DFT results

compound; symmetry; case; theory; remark; result
alpha-quartz SiO₂; -; Al incorporated on the Si sublattice neighboring H at an interstitial site, total magnetic moment 1 μB for q = -1 and 0 μB for q = -2; HISS; "one charge is never the lowest (negative U); the pair isn't bound at some charges; one vibration describes it poorly; such values missed their lab check"; "Huang–Rhys factor in charge state -1, starting from the geometry of charge state -2 67; effective phonon frequency ħΩ for charge state -1 in the -1/-2 configuration coordinate diagram 39 meV; Huang–Rhys factor in charge state -2, starting from the geometry of charge state -1 35; effective phonon frequency ħΩ for charge state -2 in the -1/-2 configuration coordinate diagram 73 meV; full width at half maximum of the emission band at 0 K for hole capture at charge -2 0.73 eV"
4H-SiC; P63mc; Si on C's site next to interstitial H, on the hexagonal site of C, net spin 0 μB at charge +1 and 1 μB at charge 0, in a metastable form at charge +1; HSE; "one charge is never the lowest (negative U); one vibration describes it poorly; such values missed their lab check"; "Huang–Rhys factor in charge state +1, starting from the geometry of charge state 0 12; effective phonon frequency ħΩ for charge state +1 in the +1/0 configuration coordinate diagram 75 meV; effective phonon frequency ħΩ for charge state 0 in the +1/0 configuration coordinate diagram 93 meV; full width at half maximum of the emission band at 0 K for hole capture at charge 0 0.47 eV"
Si; -; As at a substitutional site neighboring a native Si interstitial, total magnetic moment 1 μB for q = 0 and 0 μB for q = -1; r²SCAN; "it has rearranged away from the named sites; one vibration describes it poorly; such values missed their lab check"; "Huang–Rhys factor in charge state 0, starting from the geometry of charge state -1 11; effective phonon frequency ħΩ for charge state 0 in the 0/-1 configuration coordinate diagram 10 meV; Huang–Rhys factor in charge state -1, starting from the geometry of charge state 0 11; effective phonon frequency ħΩ for charge state -1 in the 0/-1 configuration coordinate diagram 10 meV"
wurtzite ZnO; P63mc; Ru on Zn's site, net spin 4 μB at charge +2 and 5 μB at charge +1, in a metastable form at charge +2; HSE; "a lower electronic state was found; one vibration describes it poorly; from an extrapolated curve; such values missed their lab check"; Huang–Rhys factor in charge state +1, starting from the geometry of charge state +2 52
monoclinic InGaZnO₄; No. 10; antisite Zn on the Ga sublattice neighboring a vacancy on the Ga sublattice, no cation disorder, net spin moment per supercell 2 μB in charge state 0 and 1 μB in charge state -1; HSE; "one vibration describes it poorly; such values missed their lab check"; "Huang–Rhys factor in charge state 0, starting from the geometry of charge state -1 51; effective phonon frequency ħΩ for charge state 0 in the 0/-1 configuration coordinate diagram 22 meV; Huang–Rhys factor in charge state -1, starting from the geometry of charge state 0 49; effective phonon frequency ħΩ for charge state -1 in the 0/-1 configuration coordinate diagram 33 meV"
monoclinic HfO2; P21/c; interstitial Fe, net spin 3 μB at charge +1 and 2 μB at charge 0; r²SCAN; "one vibration describes it poorly; such values missed their lab check"; "Huang–Rhys factor in charge state +1, starting from the geometry of charge state 0 51; effective phonon frequency ħΩ for charge state +1 in the +1/0 configuration coordinate diagram 13 meV; Huang–Rhys factor in charge state 0, starting from the geometry of charge state +1 49; effective phonon frequency ħΩ for charge state 0 in the +1/0 configuration coordinate diagram 17 meV"
β-Si3N4; P63/m; Si on N's site next to interstitial H, on the N site with 3 Si neighbours at a mean 1.74 Å, net spin 0 μB at charge 0 and 1 μB at charge -1; r²SCAN; "one charge is never the lowest (negative U); one vibration describes it poorly; from an extrapolated curve; such values missed their lab check"; Huang–Rhys factor in charge state -1, starting from the geometry of charge state 0 23
β-Ga₂O₃; No. 12; C incorporated on the O sublattice neighboring a vacancy on the O sublattice, 3-fold Ga-coordinated O site (mean distance 1.91 Å) and 4-fold Ga-coordinated O site (mean distance 2.01 Å), total magnetic moment 0 μB for q = 0 and 1 μB for q = -1; DD-r²SCAN; "one charge is never the lowest (negative U); one vibration describes it poorly; such values missed their lab check"; "Huang–Rhys factor in charge state 0, starting from the geometry of charge state -1 91; effective phonon frequency ħΩ for charge state 0 in the 0/-1 configuration coordinate diagram 17 meV; effective phonon frequency ħΩ for charge state -1 in the 0/-1 configuration coordinate diagram 24 meV"